[DFT-HSE06] KSnH (Ama2), (100) surface, 11.7 Å film: calculated band gap = 0.40 eV
[DFT-r2SCAN] Pb₄SSeTe₂ (P2/m), neutral lead-site vacancy (next to 2 S, 1 Se and 3 Te), 32-atom cell: mean outward displacement of first-shell atoms from the defect site = 0.117 angstrom, largest displacement magnitude among host-lattice atoms = 0.353 angstrom
[PBEsol+SOC] elemental silicon-I, substitutional molybdenum dopant, 1 in 54: net spin magnetisation per cell = 1.985 Bohr magnetons, largest single-site spin moment (m_max) = 1.412 Bohr magnetons, magnitude of the largest atomic orbital magnetic moment = 0.002 Bohr magnetons
[DFT (LDA)] FePt₂Au, thin (112̄0)-oriented layer, about 8 Å thick, with Ag for the outermost Au: electron work function = 4.82 eV
[DFT-HSE06] Tl2Cu2ZrS4 (C2/m), (010) surface, 3.7 Å film: mean distance to the closest neighbouring atom = 2.424 angstrom, extent of the slab's atomic coordinates along the surface normal = 3.330 angstrom, min. internuclear distance = 2.243 angstrom
[DFT-HSE06] Y₂ZrAs₃ (I4/mmm), (110) surface, 11.2 Å film: calculated band gap = 0.00 eV
[MS0] BaNi₂Ga₂ (I4/mmm) (remark: doubtful: it includes the strain energy of another functional's geometry): enthalpy of formation = -0.23 eV per atom
[HSEsol] Hg₂Zn₃Se₅ (Cm), tellurium on the selenium site (site 2 of 5), 1 in 15: calculated maximum bandgap in the neighbourhood of the Fermi energy = 1.093 eV, calculated occupied-unoccupied gap = 1.093 eV
[DFT-PBEsol] BeCu2Cl4 (I-42m): electron band mass = 0.35 m0
[AK13] Ba₂Ca₂As₂O (I4/mmm), neutral calcium-site vacancy, 35-atom cell: calculated maximum bandgap in the neighbourhood of the Fermi energy = 1.822 eV, calculated occupied-unoccupied gap = 0.000 eV
[DFT-HSE06] Ir₂Ni₅Ga (Fmmm), (110) surface, 6.3 Å film (remark: doubtful: it includes the strain energy of another functional's geometry): surface energy = 0.96 J/m2
[r²SCAN+SOC] In₈P₃Sb₅ (P4mm): electronic DOS in a window of about ±0.4 eV centered on the Fermi energy = 0.372 states/eV per atom